Calculated properties

Formula & Space group & Functional & Mean interband ε2 from 800 to 2500 nm \\
\hline
Ca3AuN & Pnma, orthorhombic & r2SCAN meta-GGA & 15 \\